Computed values

two-atom system of uncharged Cl and Bi in free space, lowest electronic state found, relative to the separate atoms by scalar-relativistic Hartree-Fock (remark: not checked against measurements) → two-body interaction energy at 0.7 Å separation 701.3 eV, two-body interaction energy at 0.8 Å separation 430.4 eV, two-body interaction energy at 0.9 Å separation 274.3 eV
Si(100)-(2×1), with one NH2 and one H on each dimer, and every NH2 on the same side of the row, etch step (*Si)2(*SiH)Si(NH2) + H2O(g) + H2O(g) → (*Si)2(*SiH)Si(OH) + H2O(g) + NH3(g) (H2O replacing NH2, with a second H2O as the proton's relay), 1.18 nm² cell by RPBE//r2SCAN+rVV10 (remark: not checked against measurements) → total binding energy of the two coadsorbed reactants relative to the free molecules and surface (negative if bound) -0.36 eV, overall reaction energy (isolated reactants to isolated products) -0.43 eV, ΔE_rxn from isolated reactants to adsorbed products (before desorption) -0.25 eV, energy cost of releasing both volatile products from the surface into the gas phase -0.18 eV
gas-phase electron-impact dissociative ionization YFCl2 + e⁻ → F⁺ + YCl2 + 2e⁻ by B2GP-PLYP-D3(BJ)//ωB97X-D3(BJ) (remark: not checked against measurements) → 0 K thermochemical limit for the reaction 24.07 eV
α-Al2O3 (surface orientation (0001), no adsorbates), ordered monolayer of the sulfonic acid C10H5F17O3S (R-SO3H → RSO3* + H*, R = 1H,1H,2H,2H-perfluorodecyl, H* on a surface anion), 2.56 molecules per nm², 1 per cell by r2SCAN+rVV10 on rev-vdW-DF2 geometries (remark: not checked against measurements) → SAM formation energy per molecule vs the unfunctionalized surface and gas-phase precursor (negative if exothermic) -3.75 eV